compound & symmetry & functional & anisotropic Migdal–Eliashberg critical temperature T$_{c}$ calculated with r²SCAN [K] & experiment \\
\hline
magnesium tungsten carbide MgW$_{2}$C$_{3}$ & #194 & anisotropic Eliashberg theory in r2SCAN & 15.8 & - \\
ThHg2 & P63/mmc & anisotropic Eliashberg theory in r2SCAN & 0.0 & - \\
dysprosium erbium sulfide Dy$_{6}$ErS$_{8}$ & #225 & anisotropic Eliashberg theory in r2SCAN & 0.4 & - \\
V4Be2C5 & P-3m1 & anisotropic Eliashberg theory in r2SCAN & 3.9 & - \\
SrErS2 & R-3m & anisotropic Eliashberg theory in r2SCAN & 0.0 & - \\
lithium gallium germanide LiGa$_{2}$Ge$_{2}$ & #122 & anisotropic Eliashberg theory in r2SCAN & 1.3 & - \\
zirconium niobium molybdenum carbide Zr$_{3}$Nb$_{2}$MoC$_{6}$ & #160 & anisotropic Eliashberg theory in r2SCAN & 8.2 & - \\
intermetallic TaPdPt$_{2}$ & #139 & anisotropic Eliashberg theory in r2SCAN & 0.0 & - \\
intermetallic WMo$_{3}$Re$_{4}$ & #5 & anisotropic Eliashberg theory in r2SCAN & 17.7 & - \\
intermetallic NaZn$_{9}$Ga$_{2}$ & #141 & anisotropic Eliashberg theory in r2SCAN & 0.7 & - \\
Ti$_{4}$SiC$_{3}$ MAX phase & - & anisotropic Eliashberg theory in r2SCAN & 2.5 & - \\
C1 N4 Nb1 Ti4 & #186 & anisotropic Eliashberg theory in r2SCAN & 15.3 & - \\
C2 Nb3 Se1 & #194 & anisotropic Eliashberg theory in r2SCAN & 1.3 & - \\
Ag7TlSe & P4/nmm & anisotropic Eliashberg theory in r2SCAN & 0.1 & - \\
intermetallic ErGa$_{3}$ & #221 & anisotropic Eliashberg theory in r2SCAN & 3.3 & - \\
TaNb4C4N & C2/m & anisotropic Eliashberg theory in r2SCAN & 17.4 & - \\
HoPt7Ge2 & I4/mmm & anisotropic Eliashberg theory in r2SCAN & 0.0 & - \\
B4 Mg3 O1 & #166 & anisotropic Eliashberg theory in r2SCAN & 36.6 & - \\
scandium zirconium nitride ScZrN$_{2}$ & #123 & anisotropic Eliashberg theory in r2SCAN & 5.9 & - \\
thulium tantalum boride TmTa$_{4}$B$_{10}$ & #65 & anisotropic Eliashberg theory in r2SCAN & 3.0 & - \\
molybdenum carbide Mo$_{3}$C$_{2}$ & #12 & anisotropic Eliashberg theory in r2SCAN & 21.0 & Mo3C2 (hexagonal, P63/mmc): superconducting temperature 8 K \\
ScC & Pnma & anisotropic Eliashberg theory in r2SCAN & 1.4 & - \\
zirconium nitride Zr$_{8}$N$_{7}$ & #123 & anisotropic Eliashberg theory in r2SCAN & 6.4 & - \\
intermetallic LiLaMg$_{2}$ & #216 & anisotropic Eliashberg theory in r2SCAN & 0.0 & - \\